Computed values

[r2SCAN] Hf2Ga [I4/mcm], dilute Pt solute (remark: it replaces Ga): heat of solution at saturation = 0.42 eV, change of volume = 0.0 Å³ per solute atom
[r2SCAN] MnCu₇ [Fm3̄m], dilute solid solution of silicon (remark: it replaces Mn): heat of solution at saturation = 0.09 eV, change of volume = -3.1 Å³ per solute atom
[r2SCAN] cubic Laves phase LaAl₂, dilute solid solution of sulfur (remark: it replaces Al): heat of solution at saturation = 3.21 eV, change of volume = -1.7 Å³ per solute atom
[r2SCAN] Sc₈C₄N [R3̄m], dilute solid solution of copper (remark: it replaces C): heat of solution at saturation = 0.57 eV, change of volume = 12.0 Å³ per solute atom
[r2SCAN] hexagonal WC [P-6m2], dilute O solute on C's site: heat of solution at saturation = 0.64 eV, change of volume = -0.1 Å³ per solute atom
[r2SCAN] Mo₅Ge₃ [I4/mcm], dilute solid solution of silicon (remark: it replaces Ge): heat of solution at saturation = -0.07 eV, change of volume = -2.7 Å³ per solute atom
[r2SCAN] Cu3Ag [P4/mmm], dilute Ta solute (remark: it replaces Cu): heat of solution at saturation = 1.05 eV, change of volume = 7.8 Å³ per solute atom
[r2SCAN] L12 ScAl₃, dilute solid solution of copper (remark: it replaces Al): heat of solution at saturation = 0.08 eV, change of volume = -3.7 Å³ per solute atom
[r2SCAN] Sc₂RuAl₃ [P6₃/mmc], dilute solid solution of platinum (remark: it replaces Ru): heat of solution at saturation = -0.19 eV, change of volume = 0.3 Å³ per solute atom
[r2SCAN] Zr₃GaC₂ [P6₃/mmc], dilute solid solution of silicon (remark: it replaces Ga): heat of solution at saturation = 0.52 eV, change of volume = -2.8 Å³ per solute atom
[r2SCAN] τ-MnAl, dilute solid solution of sulfur (remark: it replaces Al): heat of solution at saturation = 2.83 eV, change of volume = 2.7 Å³ per solute atom
[r2SCAN] PrPdZn [P6̄2m], dilute solid solution of manganese (remark: it replaces Zn; 4f moments left out): heat of solution at saturation = 0.16 eV, change of volume = 3.0 Å³ per solute atom, solute moment = 4.2 μB
[r2SCAN] theta-TaN [P-6m2], dilute Nb solute on Ta's site: heat of solution at saturation = 0.12 eV, change of volume = 0.2 Å³ per solute atom
[r2SCAN] TaRhGe [Pnma], dilute Ba solute (remark: it replaces Ta): heat of solution at saturation = 5.05 eV, change of volume = 17.8 Å³ per solute atom
[r2SCAN] MoRu7 [P-6m2], dilute Ba solute (remark: it replaces Mo): heat of solution at saturation = 5.49 eV, change of volume = 10.3 Å³ per solute atom
[r2SCAN] WC-type WN, dilute solid solution of platinum (remark: it replaces W): heat of solution at saturation = 1.70 eV, change of volume = 4.3 Å³ per solute atom
[r2SCAN] DyRu₂Si₂ [I4/mmm], dilute solid solution of bismuth (remark: it replaces Si): heat of solution at saturation = 1.34 eV, change of volume = 12.5 Å³ per solute atom
[r2SCAN] Zr6Co16Si7 [Fm-3m], dilute As solute (remark: it replaces Si): heat of solution at saturation = 0.53 eV, change of volume = 1.9 Å³ per solute atom
[r2SCAN] ScMnGe [P6̄2m], dilute solid solution of phosphorus (remark: it replaces Ge): heat of solution at saturation = 0.36 eV, change of volume = -6.2 Å³ per solute atom
[r2SCAN] AlB2-type TaB2 [P6/mmm], dilute Co solute (remark: it replaces B): heat of solution at saturation = -0.67 eV, change of volume = 6.6 Å³ per solute atom
[r2SCAN] CuAu-I-type MnPt, dilute solid solution of selenium (remark: it replaces Pt): heat of solution at saturation = 2.45 eV, change of volume = 7.5 Å³ per solute atom
[r2SCAN] rutile IrO₂, dilute solid solution of copper (remark: it replaces Ir): heat of solution at saturation = 0.80 eV, change of volume = -1.8 Å³ per solute atom, solute moment = 0.8 μB
[r2SCAN] tetragonal Nb₃Si, dilute substitutional B on the Si site (B_Si): heat of solution at saturation = 0.75 eV, change of volume = -7.9 Å³ per solute atom
[r2SCAN] Ti₃VN₄ [Pm3̄m], dilute solid solution of magnesium (remark: it replaces V): heat of solution at saturation = -0.09 eV, change of volume = 0.5 Å³ per solute atom
[r2SCAN] La₅Ru₃Al₂ [I2₁3], dilute solid solution of copper (remark: it replaces Al): heat of solution at saturation = 0.07 eV, change of volume = -6.9 Å³ per solute atom
[r2SCAN] Sc5Si3 [P63/mcm], dilute P solute (remark: it replaces Si): heat of solution at saturation = 0.02 eV, change of volume = -4.5 Å³ per solute atom
[r2SCAN] Cu₃AsS₄ [P4̄3m], dilute solid solution of tin (remark: it replaces As): heat of solution at saturation = -0.29 eV, change of volume = 7.6 Å³ per solute atom
[r2SCAN] Zr2Si [I4/mcm], dilute P solute (remark: it replaces Si): heat of solution at saturation = -0.05 eV, change of volume = -3.2 Å³ per solute atom
[r2SCAN] Cu₃Sn [P6₃/mmc], dilute solid solution of gold (remark: it replaces Sn): heat of solution at saturation = 0.11 eV, change of volume = -4.1 Å³ per solute atom
[r2SCAN] Mg₁₇Al₁₂ [I4̄3m], dilute solid solution of manganese (remark: it replaces Al): heat of solution at saturation = 0.96 eV, change of volume = -3.1 Å³ per solute atom, solute moment = 3.7 μB
[r2SCAN] WC-type MoN, dilute substitutional Ba on the Mo site (Ba_Mo): heat of solution at saturation = 5.80 eV, change of volume = 17.2 Å³ per solute atom
[r2SCAN] BaIr₂Al₉ [P6/mmm], dilute solid solution of manganese (remark: it replaces Ir): heat of solution at saturation = 0.36 eV, change of volume = -5.3 Å³ per solute atom, solute moment = 1.5 μB